Calculated properties

Calculations on Y3SiN [Pm-3m] with hybrid DFT (HSE06) yield a calculated band gap E_g of 0.0 eV. Calculations on BiBa2AsO6 [Fm-3m] with DFT (LDA) yield an elastic-constant Debye temperature T_D of 422.0 K. Calculations on rubidium lead bromide [Pnma] with HSE06@PBE yield a calculated band gap E_g of 3.6 eV. Calculations on Al9Cu4Ir2 [P-3m1] with SevenNet-0 (machine-learned potential) yield a V/N of 15 Å³/atom. With BEEF-vdW, we obtain for Bi2CN2O2 [P-3m1] (biaxial ε_∥ = -1.2%, (10-10) plane) an energy difference ΔE with respect to the unstrained lattice of 2.238 meV/atom and an average in-plane stress (σ_xx + σ_yy)/2 (tensile > 0) of -1.697 GPa. With DFT-PBEsol, we obtain for Re3Ta4 [I4/mmm] a calculated band gap E_g of 0.0 eV. Calculations on AgCu2Pd [P4/mmm] with PET-OMat-S (machine-learned potential) yield a bulk modulus B of 131 GPa. Calculations on Al3Au4La [P4/mmm] with DFT (r2SCAN) yield a volumetric mass density of 10.43 g/cc, an average nearest-neighbour interatomic distance of 2.683 Å, a cell length a of 4.459 Å, a c-axis lattice parameter of 8.066 Å and an Al-site bond distance averaged over the first neighbor shell of 2.614 Å. With DFT (r2SCAN), we obtain for CuPt5P [P4/mmm] a cell length a of 3.872 Å, a c-axis lattice parameter of 6.939 Å, a volumetric mass density of 17.08 g/cc and an average nearest-neighbour interatomic distance of 2.515 Å. Calculations on Ga3Y [Pm-3m] with LDA (VWN) (remark: doubtful) yield a density of electronic states g(E) within roughly 0.2 eV on either side of the Fermi level of 0.427 states/eV per atom and an average band velocity magnitude at E_F of 6.761 10⁵ m/s. With hybrid DFT (HSE06), we obtain for ordered CdS0.5Te0.5 [R3m] (R3m-type order, 50% pairs of dissimilar atoms) a V/N of 30 Å³/atom. Calculations on TaPd2Al [P63/mmc] with DFT (r2SCAN) yield a ΔE_f of -0.5 eV per atom.